DFT results

| crystal | symmetry | method | result |
|---|---|---|---|
| triclinic C$_{12}$H$_{14}$Br$_2$N$_2$PdS | P$\bar{1}$, no. 2 | r2SCAN+rVV10 | effective mass of electrons at an angle of 16° to the crystallographic b axis 1.2 m₀; m$_e$* at 21° from [011] 2.2 m₀; electron effective mass m* along a direction tilted 4° from the reciprocal axis a* 13 m₀ |
| orthorhombic chloroaniline | Pnma, no. 62 | r2SCAN+rVV10 | conduction-band effective mass along b 0.85 m₀; effective electron mass in the a direction 1.0 m₀; c-axis electron effective mass 1.1 m₀ |